r2SCAN+rVV10 predicts that FeB₁₂H₁₂ [P1̄, #2] has an average partial charge on iron by Bader partitioning of 1.22 e, an average partial charge on boron by Bader partitioning of 0.50 e and an average partial charge on hydrogen by Bader partitioning of -0.60 e.